Calculations on the (101) surface of BaRuP [P4/nmm] (7.4 Å film) with r2SCAN meta-GGA yield an E_vac − EF of 3.1 eV.

Calculations on the (110) surface of SrCoTeO5 [C2/c] (10.4 Å film) with DFT (PBEsol) yield an E_vac − EF of 3.9 eV.

Calculations on the (100) surface of tetragonal Hf2Ni [I4/mcm] (9.5 Å thick layer) with HSE06 hybrid DFT yield an E_vac − EF of 3.2 eV.

Calculations on the (110) surface of tetragonal La2ZnIn [P4/mmm] (8.0 Å thick layer) with DFT (PBEsol) yield an E_vac − EF of 3.2 eV.